Calculated properties

amorphous phase of InGaZnO4 (3 K/ps quench), O atom (bonded to 1 Ga and 3 Zn; 3.46 Å from the defect) at an O vacancy holding one H (charge +1; as H on metal; the missing O was bonded to 2 In and 1 Zn; nearest metals Zn at 2.1 Å, In at 2.1 Å, In at 2.1 Å, Ga at 3.0 Å and Zn at 3.5 Å) by r2SCAN (remark: not checked against measurements; a learned potential made the glass; without the cell's charged background, about 0.2 eV higher per unit of positive charge; with the core hole its sign may differ) -> initial-state O 1s binding-energy shift (relative to its element's mean in the defect-free film) 0.65 eV, initial-state O 1s binding-energy shift (relative to the same atom without the defect) -0.06 eV